With r²SCAN, we obtain for Sr3Co(CN)3 (P63/m, no. 176) a G of 28 GPa and a Young's modulus (Y) of 73 GPa. With r²SCAN, we obtain for beta-PtAl a G of 38 GPa and a Young's modulus (Y) of 107 GPa.